aluminium nitride in P63mc, periodically ordered alloy containing 1 Te_N per 8 N lattice sites, WZ structure, P3m1 Al8N7Te cell, charge state q = 0, tension ∥ [0001], other σij = 0
functional: RPBE
true axial stress σt under 1% tensile strain: 2.82 GPa
true axial stress σt under 2.5% tensile strain: 6.86 GPa
true axial stress σt under 5% tensile strain: 12.9 GPa
true axial stress σt under 6.2% tensile strain: 15.4 GPa
true axial stress σt under 7.5% tensile strain: 17.5 GPa
true axial stress σt under 8.1% tensile strain: 18.0 GPa

wolfram in Im-3m, periodically ordered alloy containing 1 Mo_W per 16 W lattice sites, neutral W15Mo supercell, space group Pm-3m, uniaxial tension along [100], transverse stresses relaxed
functional: RPBE
true axial stress σt under 1% tensile strain: 3.74 GPa
true axial stress σt under 2.5% tensile strain: 8.87 GPa
true axial stress σt under 5% tensile strain: 16.4 GPa
true axial stress σt under 7.5% tensile strain: 22.6 GPa
true axial stress σt under 10% tensile strain: 26.1 GPa
true axial stress σt under 12.5% tensile strain: 27.2 GPa